Lu2Ni2In (Cmmm), (111) top surface, current in that plane and perpendicular to [10-1], single crystal with fully diffuse surfaces, with the a axis shorter than b by r2SCAN + a Boltzmann size-effect model (remark: not checked against measurements; its bulk resistivity comes from a calculation that missed its lab check) => resistivity of a 5 nm wide square wire at 295 K 81.7 μΩ-cm, resistivity of a 10 nm wide square wire at 295 K 57.7 μΩ-cm, resistivity of a 20 nm wide square wire at 295 K 45.6 μΩ-cm
Lu2Ni2Al (No. 71), (101) single crystal, in-plane transport perpendicular to [11-1], fully diffuse surface scattering (p = 0) by r2SCAN + a Boltzmann size-effect model (remark: not checked against measurements; its bulk resistivity comes from a calculation that missed its lab check) => resistivity of a 5 nm wide square wire at 295 K 96.3 μΩ-cm, resistivity of a 10 nm wide square wire at 295 K 66.9 μΩ-cm, resistivity of a 20 nm wide square wire at 295 K 52.0 μΩ-cm